Computed values

* free-standing ZrO2 slab (parent phase: monoclinic P21/c, orientation: (-101), cation layers: 8), double-sided NH3 adsorption, 3 per side per 35 Å² cell: r2SCAN+rVV10 (remark: not checked against measurements; some molecules are loosely bound and turn easily; sensitive to the arrangement of H) mean cation–anion bond length in cation layer 1 (numbered from the higher-vacuum-level side) 2.147 angstrom, mean cation–anion bond length in cation layer 2 (numbered from the higher-vacuum-level side) 2.147 angstrom, mean cation–anion bond length in cation layer 3 (numbered from the higher-vacuum-level side) 2.144 angstrom, mean cation–anion bond length in cation layer 4 (numbered from the higher-vacuum-level side) 2.143 angstrom, mean cation–anion bond length in cation layer 5 (numbered from the higher-vacuum-level side) 2.143 angstrom, mean cation–anion bond length in cation layer 6 (numbered from the higher-vacuum-level side) 2.143 angstrom
* unsupported (110) nanosheet comprising 6 cationic layers of t-HfO2 (P42/nmc), indexed with a = 3.6 Å, b = 3.6 Å, c = 5.2 Å, coverage of 1 HF per 26 Å² on each surface: r2SCAN+rVV10 (remark: not checked against measurements; it may have no barrier to the lower form; only metastable) mean cation–anion bond length in cation layer 1 (numbered from the surface, average of the two faces) 2.109 angstrom, mean cation–anion bond length in cation layer 2 (numbered from the surface, average of the two faces) 2.161 angstrom, mean cation–anion bond length in cation layer 3 (numbered from the surface, average of the two faces) 2.143 angstrom